| crystal | space group | functional | remark | ΔE‡(H2O* dissociation, MLIP//MLIP) [eV] | MLIP transition-state energy for H2O dissociation on MLIP-relaxed structures [eV] |
|---|---|---|---|---|---|
| Mn2Co8Ir10B(0001) surface | R-3m | PET-MAD, on structures that it relaxed and DFT didn't | on (0001), O next to B, H to B and Ir | 0.56 | -0.45 |
| CsSc3O5(010) surface | Cmcm | PET-MAD, on structures that it relaxed and DFT didn't | on (010), O next to Cs and Sc, H to Cs, O and Sc | 0.86 | -0.16 |